DFT results

At the SOGGA level, a neutral O interstitial in RbO8 in P4/mmm (36-atom cell, O-rich) (remark: doubtful: it includes the strain energy of another functional's geometry) shows a formation energy of 2.4 eV. According to PBEsol, HfW2RuO8 in #35 has a bulk modulus of 257 GPa. According to GFN1-xTB (tight binding), a neutral Rh interstitial (Rh_{i}) in Rh in #225 (27-atom cell, from the pure elements) has a formation energy of 5.1 eV. At the PBEsol level, cubic Laves phase YbIr2 (remark: doubtful: two programs disagree under PBEsol) shows a formation energy of -0.6 eV/atom. At the rev-vdW-DF2 level, a neutral C interstitial in HfRh2Zn in P4/mmm (32-atom cell, from the pure elements) (remark: doubtful: it includes the strain energy of another functional's geometry) shows a formation energy of 3.2 eV. At the HSE06 level, a Cd2ZnSeTe2(100) slab in #119 (4.4 Å film) shows an ionization potential of 5.9 eV. At the r2SCAN level, SrVO3 in #11 shows a largest spin moment on one atom of 0.808 μB. According to PET-MAD-S 1.6 (machine-learned potential), TaNb2Ge2 in #127 has a bulk modulus of 165 GPa. According to r²SCAN+SOC, a Ta2WCu(110) slab in #123 (11.5 Å film) (remark: doubtful) has a density of states within about 0.2 eV of the Fermi level of 0.777 states/eV per atom. At the r2SCAN level, TaW5Mo6 in #71 shows a formation energy of -0.1 eV/atom. At the r2SCAN level, Ni3Al in #59 shows a calculated band gap of 0.0 eV. When Ni3Al (Cu3Au type, Pm-3m) is measured, the band gap is 0 eV (a metal, no gap). According to HISS+SOC, the (010) surface of TiPdSi in Pnma (7.5 Å film) has a calculated band gap of 0.0 eV. At the r2SCAN level, PtAl3 in Cmcm shows a lattice constant a of 3.792 Å, a lattice constant b of 8.794 Å and a lattice constant c of 7.817 Å. According to HISS, a HfGeSi2O8(010) slab in #35 (9.5 Å film) has an electron affinity of 3.5 eV. According to r2SCAN, a (10-10) film of ScPd2Sn (about 12 Å thick (on the ordered crystal's own axes)) has a density of states within about 0.2 eV of the Fermi level of 0.497 states/eV per atom. According to optB88-vdW, ordered Zr0.5Ti0.5Se2 in #10 has a density of states within about 0.4 eV of the Fermi level of 0.261 states/eV per atom.